freestanding (001)-oriented HfO2 thin film 6 cation layers thick, cut from the ferroelectric orthorhombic Pca2_1 phase, polar axis c, in-plane lattice relaxed, with areas as cut, bare, faces named by its polarization as cut / one-shot HSE06 on r2SCAN+rVV10 orbitals and geometries (remark: not checked against measurements; the film left that phase as it relaxed, and what it became depends on the search; the k-mesh can miss a band edge) / ionization energy I at the face with positive polarization charge 8.68 eV / VBM depth below the vacuum level of the negative polar face 8.68 eV / electron affinity χ of the positively poled surface 2.84 eV / χ (P⁻ surface) 2.84 eV / computed energy band gap (counting any surface states) 5.85 eV
the gas-phase dissociation ZrCl2(OMe) → ZrCl(OMe) + Cl / CCSD(T)//ωB97X-D3(BJ) (remark: not checked against measurements; a ground state's spin is unsure) / bond dissociation energy (BDE) at 0 K 5.41 eV
Ru(cymene)(tmm) adsorbed on Ru(0001), cymene: p-cymene, tmm: trimethylenemethane / optB88-vdW//rev-vdW-DF2 (remark: the same calculation in rev-vdW-DF2 missed its lab check on binding energies) / free energy of adsorption with harmonic vibrational contributions at 200 °C and 10 Pa -0.39 eV / free energy of adsorption with harmonic vibrational contributions at 300 °C and 10 Pa -0.09 eV / free energy of adsorption with harmonic vibrational contributions at 400 °C and 10 Pa 0.20 eV
the gas-phase reaction SnH3(iPr) → SnH3 + iPr / PBE0-D3(BJ) / R(Sn-C_LG) in the reactant, LG = leaving group 2.163 Å / overall Wiberg-Mayer bond order between the leaving ligand and the rest of the complex 0.88 / k_rel (relaxed force constant) of the bond undergoing dissociation 198 N/m / q_Bader(LG), reactant (LG = leaving group) -0.32 e / bond snapping energy (electronic, unrelaxed fragments) 289 kJ/mol